## gas-phase reaction Co(CO)4 → Co(CO)3 + CO
a collision-limit estimate on CCSD(T)//PBE0-D3(BJ) with Lindemann falloff results
remark: not checked against measurements
log10 of the upper-bound rate coefficient in s⁻¹ (300 °C, 100 Pa N2 buffer gas): 3.4

## gas-phase reaction vtms → Si(CH3)2(CHCH2) + CH3, vtms: vinyltrimethylsilane, SiC5H12
a collision-limit estimate on PBE0-D3(BJ) with Lindemann falloff results
remark: not checked against measurements
log10 of the upper-bound rate coefficient in s⁻¹ (300 °C, 100 Pa N2 buffer gas): -14.1

## gas-phase reaction Al(N(CH3)2)2Cl → Al(N(CH3)2)(CH3N)Cl + CH3
a collision-limit estimate on PBE0-D3(BJ) with Lindemann falloff results
remark: not checked against measurements
log10 of the upper-bound rate coefficient in s⁻¹ (300 °C, 100 Pa N2 buffer gas): -12.4

## gas-phase reaction Ru(CO)4 → Ru(CO)3 + CO
a collision-limit estimate on PBE0-D3(BJ) with Lindemann falloff results
remark: not checked against measurements
log10 of the upper-bound rate coefficient in s⁻¹ (300 °C, 100 Pa N2 buffer gas): 1.2

## the gas-phase reaction Al(Me-amd)(CH3)2 → AlH(CH3)2 + CH3NC(CH3)NCH2, Me-amd: N,N'-dimethylacetamidinate
transition-state theory on CCSD(T)//ωB97M-V with Lindemann falloff results
remark: the same calculation in ωB97M-V missed its lab check on main-group rates; the saddle lies below the separated products; a bond opens before this saddle, over an unknown barrier
log10 of the upper-bound rate coefficient in s⁻¹ (300 °C, 100 Pa N2 buffer gas): -8.7

## gas-phase reaction Ta((CH3)3CN)(N(CH3)2)3 → Ta(CH3C(CH3)N)(N(CH3)2)3 + CH3
a collision-limit estimate on ωB97M-V//PBE0-D3(BJ) with Lindemann falloff results
remark: not checked against measurements
log10 of the upper-bound rate coefficient in s⁻¹ (300 °C, 100 Pa N2 buffer gas): -7.9

## gas-phase reaction Al(CH3O)(CH3)2 → Al(CH3O)(CH3) + CH3
a collision-limit estimate on r2SCAN-D4//PBE0-D3(BJ) with Lindemann falloff results
remark: not checked against measurements
log10 of the upper-bound rate coefficient in s⁻¹ (300 °C, 100 Pa N2 buffer gas): -11.2

## the gas-phase reaction Ru(CH3)Cp(CO)2 → Ru(CH3)(CO)2 + Cp
a collision-limit estimate on CCSD(T)//PBE0-D3(BJ) with Lindemann falloff results
remark: not checked against measurements
log10 of the upper-bound rate coefficient in s⁻¹ (300 °C, 100 Pa N2 buffer gas): -19.1

## gas-phase reaction cyclo[C(CH3)(SiH3)CHCHCHCH] → cyclo[C(SiH3)CHCHCHCH] + CH3
a collision-limit estimate on CCSD(T)//PBE0-D3(BJ) with Lindemann falloff results
remark: not checked against measurements
log10 of the upper-bound rate coefficient in s⁻¹ (300 °C, 100 Pa N2 buffer gas): -7.9

## gas-phase reaction MoO2Cl → MoOCl + O
a collision-limit estimate on ωB97M-V//PBE0-D3(BJ) with Lindemann falloff results
remark: not checked against measurements
log10 of the upper-bound rate coefficient in s⁻¹ (300 °C, 100 Pa N2 buffer gas): -39.5

## the gas-phase reaction SiH3OCH3 → SiH2OCH3 + H
a collision-limit estimate on PBE0-D3(BJ) with Lindemann falloff results
remark: not checked against measurements
log10 of the upper-bound rate coefficient in s⁻¹ (300 °C, 100 Pa N2 buffer gas): -16.3

## gas-phase reaction CH3I → CH3 + I
a collision-limit estimate on CCSD(T)//PBE0-D3(BJ) with Lindemann falloff results
remark: not checked against measurements
log10 of the upper-bound rate coefficient in s⁻¹ (300 °C, 100 Pa N2 buffer gas): -9.1